DFT results

Crystal  Space group  System  Functional  Remark  Result  experiment
MoSi$_3$C$_4$  No. 1  -  r2SCAN meta-GGA  -  lattice constant a 3.058 Å; lattice constant b 5.515 Å; lattice constant c 5.518 Å  -
Nb15Rh  Pm-3m  -  r2SCAN meta-GGA  -  lattice constant a 6.560 Å  -
potassium tantalum ruthenium oxide K$_2$TaRuO$_6$  No. 225  Nb at the Ta position, 1-in-4 replacement  r2SCAN meta-GGA  not the ground state  lattice constant a 7.888 Å; mean distance from the doped site to its 6 nearest neighbours 1.989 Å; change in volume per atom -0.005 %  -
SrBPO$_5$  No. 144  Si at the P position, 1-in-9 replacement  r2SCAN meta-GGA  -  lattice constant a 6.878 Å; lattice constant c 6.803 Å; mean distance from the doped site to its 4 nearest neighbours 1.624 Å; change in volume per atom 0.408 %  -
Rh-Pd compound Rh$_2$Pd  No. 139  -  r2SCAN meta-GGA  -  lattice constant a 2.714 Å; lattice constant c 11.51 Å  -
B11 TiAu  P4/nmm  -  r2SCAN meta-GGA  -  lattice constant a 3.323 Å; lattice constant c 6.097 Å  a = 3.33 Å (TiCu type (B11), room-temperature phase)
cobalt aluminum sulfide CoAl$_2$S$_4$  No. 141  Ge at the Al position, 1-in-8 replacement  r2SCAN meta-GGA  not the ground state  lattice constant a 7.055 Å; lattice constant c 9.978 Å; mean distance from the doped site to its 6 nearest neighbours 2.462 Å; change in volume per atom 0.245 %  -
Sc-Zr compound Sc$_3$Zr  No. 187  Na at the Zr position, 1-in-9 replacement  r2SCAN meta-GGA  -  lattice constant a 3.311 Å; lattice constant c 10.35 Å; mean distance from the doped site to its 12 nearest neighbours 3.309 Å; change in volume per atom 0.449 %  -
WMo$_3$S$_4$Se$_4$  No. 44  -  r2SCAN+rVV10  -  lattice constant a 3.239 Å; lattice constant b 25.78 Å; lattice constant c 5.601 Å  -
La-Sc-Zn compound La$_5$ScZn$_4$  -  (110) thin film, with a thickness of about 8 Å  DFT (PBEsol)  -  lattice constant a 5.224 Å; lattice constant b 19.06 Å; mean distance to the nearest neighbour 3.111 Å; height between the outermost atoms 5.181 Å  -
WPt9In2  P4/mmm  -  r2SCAN meta-GGA  -  lattice constant a 3.987 Å; lattice constant c 12.00 Å  -
Pt2Sn3  P63/mmc  W substituting for Sn (10-fold site), 16.7% W  r2SCAN meta-GGA  -  lattice constant a 4.336 Å; lattice constant c 12.86 Å; mean distance from the doped site to its 10 nearest neighbours 2.954 Å; change in volume per atom -3.077 %  -